Calculated properties

## Ga4TeSeS2, sheet
LDA results
remark: doubtful
electron affinity (EA): 4.3 eV

## (11-20)-oriented CaHgBr2 surface (space group R-3m), 6.2 Å slab
HSE results
electron affinity (EA): 2.0 eV

## Al3AsSb2 (space group I-4m2), (100) surface, 8.5 Å film
TASK results
electron affinity (EA): 3.7 eV

## (100)-oriented Sn2SiGe3 surface (space group I-4m2), 6.3 Å layer with hydrogen surface passivation
HSE results
remark: doubtful: this k-mesh is coarse for a metal
electron affinity (EA): 3.4 eV

## In2SeS (space group P63mc), sheet, 4 layers
rVV10 results
electron affinity (EA): 5.1 eV

## (11-20)-oriented AcGaF6 surface (space group R-3m), 10.7 Å slab
GGA-PBEsol results
electron affinity (EA): 3.0 eV

## (100)-oriented Na2CrO4 surface (space group I-42m), 13.8 Å slab
HSE12s results
electron affinity (EA): 3.5 eV

## (100)-oriented PbSbO2I surface (space group Cmcm), 8.6 Å slab
LDA results
electron affinity (EA): 4.7 eV

## (11-20)-oriented CdZn2S2Te surface (space group P3m1), 8.1 Å slab
HSE results
electron affinity (EA): 3.6 eV

## ordered Sr0.5Ca0.5I2 (space group P2/m), two-dimensional crystal, N = 2 layers
vdW-DF3-opt2 results
electron affinity (EA): 3.1 eV

## (001)-oriented Ba4Bi2S surface (space group C2/m), 8.4 Å slab
HISS+SOC results
electron affinity (EA): 2.2 eV

## (010)-oriented Hg2Zn2STe3 surface (space group Cm), 6.5 Å slab
HSE12 results
electron affinity (EA): 3.6 eV

## (11-20)-oriented HgZn3S3Se surface (space group R3m), 9.8 Å slab
rev-vdW-DF2 results
electron affinity (EA): 4.5 eV

## PbZnTe2 (space group R3m), two-dimensional crystal, N = 3 layers
HSE06+D3 results
remark: doubtful
electron affinity (EA): 4.2 eV

## (110)-oriented Ni2P2O7 surface (space group C2/m), 14.9 Å slab
GGA-PBEsol results
remark: not the ground state
electron affinity (EA): 5.9 eV

## BaTiS4 (space group C2/c), (001) surface, 5.6 Å film
GGA-PBEsol results
electron affinity (EA): 3.6 eV